Ga3Na4Ge3O12Br (space group P-43n, #218) by DFT-r2SCAN => Na-site Vzz 0.09 ×10²¹ V/m², (Vxx − Vyy)/Vzz at the Na site 0.00, magnitude of the Na quadrupole coupling constant 0.225 MHz, highest nuclear quadrupole resonance frequency of sodium 0.113 MHz, Ga-site Vzz -0.32 ×10²¹ V/m², (Vxx − Vyy)/Vzz at the Ga site 0.00